First-principles data

GGA-PBE run on Al2N7Sc2Y3 in R3m, O_{N} (site 2 of 7), 1 out of 21 (remark: doubtful) finished: substitutional energy = -3.0 eV
r2SCAN meta-GGA run on Hg3STe2 in P3m1, Ga_{Hg} (next to 4 Te), 1 out of 12 finished: substitutional energy = -0.3 eV
r2SCAN meta-GGA run on AlAsGa2P2 in P3m1, C_{As}, 1 out of 4 finished: substitutional energy = 2.5 eV
r2SCAN meta-GGA run on gamma-HMnO2, Cl_{O} (3-fold site), 1 out of 16 finished: substitutional energy = 2.8 eV
GGA-PBE run on Cd2HgZn2S5 in Cm, Cl substituting for S (site 2 of 5), 1 in 15 finished: substitutional energy = 0.4 eV
GGA-PBEsol run on GaN2Sc in R-3m, O_{N}, 1 out of 14 (remark: doubtful: it includes the strain energy of another functional's geometry) finished: substitutional energy = -2.1 eV
rev-vdW-DF2 run on WMo3Se3Te5 in P3m1, Bi substituting for Te (site 1 of 5), 1 in 15 finished: substitutional energy = 1.3 eV
r2SCAN meta-GGA run on CTaTi in Imma, vanadium-for-titanium substitution, 1 out of 8 finished: substitutional energy = 0.5 eV
GGA-PBEsol run on Li2Si in R-3m, As_{Si}, 1 out of 8 finished: substitutional energy = -1.0 eV
GGA-PBEsol run on CHfN2Nb2 in P-3m1, Si_{C}, 1 out of 4 finished: substitutional energy = 3.0 eV
optB88-vdW run on BNa3P2 in P21/c, Ge_{P} (site 2 of 2), 1 out of 8 (remark: doubtful: it includes the strain energy of another functional's geometry) finished: substitutional energy = 2.1 eV
GGA-PBEsol run on Al4CuPt3 in R3, Ge_{Al} (next to 1 Cu and 6 Pt), 1 out of 16 finished: substitutional energy = 1.6 eV
GGA-PBE run on spinel CdGa2O4 in Fd-3m, Si substituting for Ga, 1 in 8 finished: substitutional energy = -0.9 eV
GGA-PBEsol run on Bi2Cs in Fd-3m, Cd_{Bi}, 1 out of 16 finished: substitutional energy = 0.4 eV
DFT-LDA run on Mo3ReS8 in Pmm2, Cr_{Mo} (site 3 of 3), 1 out of 6 (remark: doubtful: it includes the strain energy of another functional's geometry) finished: substitutional energy = 0.8 eV
r2SCAN+D3(BJ) run on minrecordite (C2CaO6Zn), Al_{C}, 1 out of 8 finished: substitutional energy = 0.0 eV